InGaZnO$_4$ (amorphous), O atom (bonded to 2 In, 1 Ga and 1 Zn; 3.44 Å from the defect) at an O vacancy holding one H (charge -1; as H on metal; the missing O was bonded to 3 In and 1 Ga; nearest metals Ga at 1.5 Å, Zn at 1.9 Å, Ga at 2.2 Å, Zn at 3.2 Å and Ga at 3.3 Å)
functional: HSE06 on r2SCAN geometries
remark: such values missed their lab check; a learned potential made the glass; metals trap two of the electrons, and in HSE06 such forms are almost never as stable as charge +1
electric quadrupole coupling constant C_Q of the O-17 nucleus: 2.12 MHz